Computed values

We ran DFT-PBEsol on YbAuIn₂(001) surface in Cmcm, #63 (11.3 Å film) (remark: doubtful) and found that its density of states within about 0.2 eV of the Fermi level is 1.457 states/eV per atom.

When a neutral Ga vacancy (site 1 of 3) in Ga7P6As in R3 (28-atom cell) is calculated with DD-r2SCANH, the calculated widest gap near the Fermi level is 1.421 eV, the calculated gap between filled and empty levels is 0.403 eV, the net spin moment of the cell is 3 μB and the largest spin moment on one atom is 0.376 μB.

When Co₂Pd₂Ni₃(010) surface in Imm2, #44 (8.8 Å film) is calculated with DFT-r2SCAN, the density of states within about 0.2 eV of the Fermi level is 0.901 states/eV per atom, the spin polarisation near the Fermi level is -70.28 % and the largest spin moment on one atom is 2.191 μB.

When a neutral nickel vacancy defect in Rh₅Ni₂ in I4/mmm, #139 (35-atom cell, Rh-rich) is calculated with PET-OMat-S (machine-learned potential), the formation energy is 1.56 eV.